Simulation summary

β-Si3N4(0001) with 6.0 OH and 6.0 NH per nm², N atom (in C10H31N5Ta, which has no bond to the surface; bonded to 2 C and Ta; one of 4 alike) of reacted Ta(NMe2)5 (turned into C10H31N5Ta (with H from the slab, with no bond to the surface)), coverage 0.67 per nm² by PBEsol ΔSCF on r2SCAN+rVV10 geometries (remark: not checked against measurements; the surface is metastable, as it has a lower form; other products may be lower) → N 1s core-level shift vs. N bonded to 2 C and Ta in gas-phase Ta(NMe2)5, averaged over 5 such atoms 1.53 eV